Computed values

1. MoZn4In7Sn4Sb16 (P-4): r²SCAN+rVV10 volume 33 Å³ per atom
2. CoRuP$_2$ (P2$_1$, no. 4): r2SCAN volume 13 Å³ per atom
3. MnTaTe (F-43m): r2SCAN volume 17 Å³ per atom
4. CoAlO$_3$ (P6$_3$/mmc, no. 194), nonmagnetic calculation: r2SCAN volume 9 Å³ per atom
5. triclinic Ag23CdCAs7S32 (P1, No. 1): r²SCANh volume 22 Å³ per atom
6. orthorhombic HfMo$_2$O$_8$: r2SCAN volume 18 Å³ per atom
7. CaMg$_2$Pd$_9$ (R$\bar{3}$, no. 148): r2SCAN volume 16 Å³ per atom
8. Ba$_4$Be$_3$SiO$_6$N$_2$ (C2/m, no. 12): r²SCAN+rVV10 volume 14 Å³ per atom
9. pyrite-type PtO$_2$: B3LYP volume 10 Å³ per atom
10. K$_3$NaIr$_8$Zn$_4$Ge$_8$ (P4mm, no. 99): r²SCAN+rVV10 volume 19 Å³ per atom
11. LiCu$_6$O$_8$F (R3m, no. 160): r2SCAN volume 11 Å³ per atom
12. PaB$_2$C (Cmmm, no. 65): r2SCAN volume 11 Å³ per atom
13. LuCoAl (Pnma, no. 62): r2SCAN volume 17 Å³ per atom
14. Sc$_4$Pt$_{12}$B (Im$\bar{3}$m, no. 229): r2SCAN volume 15 Å³ per atom
15. Ca$_2$Y$_7$Pd$_6$ (R3, no. 146): r2SCAN volume 25 Å³ per atom
16. Zn$_3$Al$_2$As$_4$ (P$\bar{4}$2m, no. 111): r²SCAN+rVV10 volume 21 Å³ per atom